compound & system & method & shortest Al-W distance from the solute [angstrom] & Bader charge of the Al solute [e] & Voronoi volume VV of solute Al [Å³] \\
\hline
Al-doped Σ3 (112)[1-10] symmetric tilt grain boundary in bcc W & most stable solute configuration, Γ = 1/0.74 atoms/nm² & r²SCAN & 2.71 & 1.54 & 16.3 \\